First-principles data

DFT-HSE06 gives chalcopyrite AuInS2 a calculated minimum vertical gap between the valence and conduction bands of 0.31 eV.